First-principles data

At the r2SCAN+rVV10//rev-vdW-DF2 level, the reaction CH3CH(CH3)OH* → CH3C(CH3)OH* + H* on Ru(0001) precovered with 1.3 dmbd per nm² (1.59 nm² cell, dmbd: 2,3-dimethylbutadiene) (remark: the same calculation in rev-vdW-DF2 missed its lab check on clean surfaces' barriers; the clean surface's cell may differ in width) shows a change in transition-state energy from the clean surface, with both energies relative to the gas of 0.14 eV.
According to r2SCAN+rVV10//rev-vdW-DF2, the reaction Mo(CH2CHCH2)Cp(CO)2* → Mo(CH2CHCH2)(CO)2* + (Cp)* on Mo(321) precovered with 10.8 H per nm² (surface cell area 1.67 nm²) (remark: the same calculation in rev-vdW-DF2 missed its lab check on clean surfaces' barriers; the barrier may be too high, as the path starts above the reactants' lowest state; the clean surface was searched harder than the layer) has a change in transition-state energy from the clean surface, with both energies relative to the gas of 2.69 eV.
At the optB88-vdW//rev-vdW-DF2 level, the reaction WOCl4* → WCl4* + O* on Si-terminated tetragonal WSi2(112) precovered with 18.5 W per nm² (1.24 nm² cell) (remark: the same calculation in rev-vdW-DF2 missed its lab check on clean surfaces' barriers; the barrier may be far too high, as the path may not begin at the reactant's lowest pose; the saddle has no imaginary mode on a rigid slab; the layer is metastable; the clean surface was searched harder than the layer; the clean surface's value is doubtful; further bonds break past the saddle) shows a change in transition-state energy from the clean surface, with both energies relative to the gas of -5.29 eV.
At the rev-vdW-DF2 level, the TaSi2(10-12) surface reaction SiH3CH3* → SiH2CH3* + H* (Si-terminated slab, 11.8 at./nm² of preadsorbed Si) (surface cell area 1.53 nm²) (remark: this method missed its lab check on clean surfaces' barriers; it binds differently on the clean surface) shows a change in transition-state energy from the clean surface, with both energies relative to the gas of 0.94 eV.
According to r2SCAN+rVV10//rev-vdW-DF2, the reaction H2O* → OH* + H* on Ir(111) precovered with 1.9 (EtCp) per nm² (1.61 nm² cell) (remark: the same calculation in rev-vdW-DF2 missed its lab check on clean surfaces' barriers; it binds differently on the clean surface; the clean surface's cell may differ in width) has a change in transition-state energy from the clean surface, with both energies relative to the gas of -0.06 eV.
According to rev-vdW-DF2, dissociation of adsorbed SiHCl3 into SiCl3* and H* on Si-terminated NbSi2(10-12) bearing 3.9 CH3O per nm² (surface cell area 1.53 nm²) (remark: this method missed its lab check on clean surfaces' barriers; the saddle is mainly another motion than the bond's breaking; the clean surface's value is doubtful) has a change in transition-state energy from the clean surface, with both energies relative to the gas of -0.01 eV.
According to rev-vdW-DF2, dissociation of adsorbed Si2H6 into 2 SiH3* on Ni/Si-terminated NiSi(111) precovered with 8.6 CO nm⁻² (surface cell area 1.16 nm²) (remark: this method missed its lab check on clean surfaces' barriers; the saddle has no imaginary mode on a rigid slab; the surface itself rearranges; the layer rearranges into a higher form than its reference, and a lower one may exist; DFT didn't follow the whole path; it binds differently on the clean surface) has a change in transition-state energy from the clean surface, with both energies relative to the gas of 1.49 eV.
According to r2SCAN+rVV10//rev-vdW-DF2, the reaction Ta((CH3)3CN)(N(CH3)2)* → Ta(N(CH3)2)* + (CH3)3CN* on Al-terminated Al3Ta(110) precovered with 17.2 Al per nm² (surface cell area 1.4 nm²) (remark: the same calculation in rev-vdW-DF2 missed its lab check on clean surfaces' barriers; the barrier may be too high, as the path starts above the reactants' lowest state; the saddle has no imaginary mode on a rigid slab; the surface itself rearranges; a lower path, on which other bonds change too, may exist) has a change in transition-state energy from the clean surface, with both energies relative to the gas of -0.25 eV.
According to r2SCAN+rVV10//rev-vdW-DF2, the reaction TiCpCl3* → Ti(cyclo[CCHCHCHCH])Cl3* + H* on Al-terminated Al3Ti(110) precovered with 17.1 H per nm² (surface cell area 1.4 nm²) (remark: the same calculation in rev-vdW-DF2 missed its lab check on clean surfaces' barriers; the surface itself rearranges; the layer rearranges into a higher form than its reference, and a lower one may exist; the search may have missed a lower arrangement of the layer) has a change in transition-state energy from the clean surface, with both energies relative to the gas of 0.03 eV.
According to optB88-vdW//rev-vdW-DF2, the reaction SiH3CH3* → SiH2CH3* + H* on Si-terminated PtSi(011) (axes b < a < c) precovered with 7.6 F per nm² (1.58 nm² cell) (remark: the same calculation in rev-vdW-DF2 missed its lab check on clean surfaces' barriers; the layer has a lower arrangement that the search missed; the saddle has no imaginary mode on a rigid slab; the surface itself rearranges; counts from the reactant's rearranged layer; the top may be too high, as its layer is in a higher form than the reactant's; may include a further rebuilding of the surface; it binds differently on the clean surface) has a change in transition-state energy from the clean surface, with both energies relative to the gas of 0.12 eV.
According to RPBE//rev-vdW-DF2, the dissociation of adsorbed Co(CO)(NO) into adsorbed Co(NO) and CO on the Al/Co-terminated CoAl(110) surface bearing 11.0 O atoms per nm² (surface cell area 0.91 nm²) (remark: the surface itself rearranges; the program warned about an electronic state; it binds differently on the clean surface) has a change in transition-state energy from the clean surface, with both energies relative to the gas of 1.34 eV.
According to rev-vdW-DF2, the reaction SiH4* → SiH3* + H* on Ru/Si-terminated CsCl-type RuSi(110) precovered with 2.1 tmm per nm² (0.97 nm² cell, tmm: trimethylenemethane) (remark: this method missed its lab check on clean surfaces' barriers; the clean surface's value is doubtful) has a change in transition-state energy from the clean surface, with both energies relative to the gas of -0.09 eV.
According to optB88-vdW//rev-vdW-DF2, the decomposition of Si3H8* into SiH3SiHSiH3* and H* over Si-terminated C54 TiSi2(111) with N(CH3)2 preadsorbed at 3.7 × 10¹⁴ cm⁻² (surface cell area 1.36 nm²) (remark: the same calculation in rev-vdW-DF2 missed its lab check on clean surfaces' barriers; the layer rearranges into a higher form than its reference, and a lower one may exist; it binds differently on the clean surface; the clean surface's value is doubtful) has a change in transition-state energy from the clean surface, with both energies relative to the gas of 0.78 eV.
According to optB88-vdW//rev-vdW-DF2, the reaction Rh(acac)(cod)* → Rh(cod)* + acac* on Rh(211) precovered with 7.9 NH per nm² (1.78 nm² cell, acac: acetylacetonate, cod: 1,5-cyclooctadiene) (remark: the same calculation in rev-vdW-DF2 missed its lab check on clean surfaces' barriers; the clean surface was searched harder than the layer; it binds differently on the clean surface) has a change in transition-state energy from the clean surface, with both energies relative to the gas of 2.58 eV.
According to rev-vdW-DF2, Co(CO)3(NO)* → Co(CO)2(NO)* + CO* on Cl-precovered, Si-terminated CoSi2(111) (8.1 Cl/nm²) (surface cell area 1.12 nm²) (remark: this method missed its lab check on clean surfaces' barriers; the surface itself rearranges; the clean surface's value is doubtful) has a change in transition-state energy from the clean surface, with both energies relative to the gas of 1.12 eV.
At the rev-vdW-DF2 level, the elementary step SiHCl3* → SiHCl2* + Cl* on CoSi(100) (Co/Si termination, Si precoverage 13.7 nm⁻²) (surface cell area 1.17 nm²) (remark: this method missed its lab check on clean surfaces' barriers; the saddle is mainly another motion than the bond's breaking; it binds differently on the clean surface) shows a change in transition-state energy from the clean surface, with both energies relative to the gas of 1.21 eV.